Rb4HCl3 (Cmmm, #65)
functional: DFT-PBEsol
remark: without LO-TO splitting
highest optical phonon frequency at Γ: 469 1/cm

BiCaO3 (R3, #146)
functional: DFT-PBEsol
mean electronic dielectric constant ε_∞: 5.331
orientationally averaged refractive index in the long-wavelength limit: 2.309
birefringence (n_e − n_o): -0.018

Fe5Pt (Cmmm)
functional: PET-OMat-S (machine-learned potential)
enthalpy of formation: -0.06 eV/atom

La2CdBaO5 (Immm, #71)
functional: DFT-r2SCAN
volume per atom: 17.0 Å^3/atom

YScP2 (R-3m)
functional: DFT (LDA)
volume per atom: 19.5 Å^3/atom

defect chalcopyrite Al2ZnTe4
functional: DFT (LDA)
volume per atom: 28.8 Å^3/atom

K2Sn2PSb (P3m1), on the lattice of Rb2Sn2PSb
functional: DFT-PBEsol
remark: without LO-TO splitting
highest optical phonon frequency at Γ: 261 1/cm

SnSi4C (Cm, #8)
functional: DFT-PBEsol
volume per atom: 18.4 Å^3/atom

Y3Se2SF3 (R32)
functional: DFT-r2SCAN
enthalpy of formation: -3.24 eV/atom

CaRbCO3F (P-6m2, #187)
functional: r²SCAN+D3(BJ)
average electron effective mass: 0.57 m0

Ga2PSb (Cm)
functional: optB88-vdW
calculated bandgap energy: 0.34 eV

alpha-CO, under an applied pressure of 0.5 GPa
functional: PET-OMat-S+D3(BJ) (machine-learned potential)
frequency of the lowest Γ-point optical mode (negative values denote imaginary frequencies): 93.93 1/cm